First-principles data

Within r2SCAN meta-GGA, tetragonal CuRh3Sc4 [P4/mmm] is found to have a length of lattice vector a of 3.203 Å, a lattice parameter c of 13.07 Å, a density ρ of 6.834 g/cc and a mean nearest-neighbour distance of 2.789 Å.